Calculated properties

## W(110) with Au on 1/4 of the lattice sites of the first layer
r2SCAN+rVV10 results
remark: the added element's arrangement is assumed
E_d − E_F (outermost-layer Au atoms): -4.18 eV
E_d − E_F (outermost-layer W atoms): -0.02 eV